We ran HSE06 ΔSCF on r²SCAN+rVV10 geometries on a surface Hf atom (bonded to 3 O and 4 F, and to F of the adsorbate; 2.2 Å below the adsorbate-free surface's top heavy atom) beside intact adsorbed MoF6 on surface-fluorinated (-111)-oriented monoclinic HfO2 (fluorine areal density 18.3 nm⁻²) (0.76 nm⁻² coverage) (remark: its lab check passed, but had no case like this; the surface is metastable, as it has a lower form; a bond of the surface opens; less sure for a transition metal in a compound) and found that its core-level Hf 4f7/2 binding-energy shift (relative to the substrate's own line) is 1.14 eV.